| crystal | case | theory | remark | transition level below conduction band (+1/-1) [eV] |
|---|---|---|---|---|
| Cl on O's site in amorphous InGaZnO4 | at an O site originally bonded to Ga at 1.92 Å, Zn at 1.94 Å, Zn at 1.99 Å, Zn at 2.06 Å | HISS | a learned potential made the glass; not checked against measurements; one site in one model | -0.91 |